Simulation summary

When a surface Hf atom (bonded to 6 O, and to O of the adsorbate; 1.1 Å below the adsorbate-free surface's top heavy atom) beside reacted HCOOH (split into CHO2 (on Hf) and H (on O)) on hydroxylated monoclinic HfO2(001), with 7.6 bridging OH per nm² (coverage 0.95 per nm²) is calculated with r²SCAN on r²SCAN+rVV10 geometries (remark: other products may be lower), the Bader charge of Hf (ground state) is 2.68 e and the Bader charge of Hf (with the core hole, counting its charge) is 2.83 e. We ran PBE0-D3(BJ)/SMD//B3LYP-D4 on the aqueous reaction HF + H12Si6 (SMILES [SiH2]1[SiH2][SiH2][SiH2][SiH2][SiH2]1) → SiH2F(SiH2SiH2SiH2SiH2SiH3) (undissociated molecules at 1 mol/L in pure water, no explicit solvent) (remark: checked against only a few measurements; the continuum hydrates HF too weakly) and found that its Gibbs energy of reaction at 25 °C is -49.2 kJ/mol. We ran transition-state theory on PBEsol with r²SCAN+rVV10's prefactor on Co adatom on clean wz-ZnO(10-10), single-adatom limit (remark: the same calculation in r2SCAN+rVV10 missed its lab check on barriers; functionals disagree on its spin) and found that its rate per path of hopping in the second easiest direction (25 °C) is 5.9e-18 s⁻¹, its rate per path of hopping in the second easiest direction (100 °C) is 6e-12 s⁻¹, its rate per path of hopping in the second easiest direction (250 °C) is 4.2e-05 s⁻¹ and its rate per path of hopping in the second easiest direction (400 °C) is 0.26 s⁻¹. When the reaction N-H* + HfCl4 → N-HfCl3* + HCl (first ligand exchange) on β-Si3N4(0001) with mixed NH2 (6.0 per nm²) and NH (6.0 per nm²) termination (surface supercell of 1.50 nm²) is calculated with r²SCAN+rVV10, the length of the new Hf-N bond in the product is 2.12 Å.